TaWB2 (#6) by AM05 => density of states within about 0.4 eV of the Fermi level 0.332 states/eV per atom
ScZrSnC (#164), Lu on the Sc site, 1 in 8 by SOGGA => density of states within about 0.4 eV of the Fermi level 0.386 states/eV per atom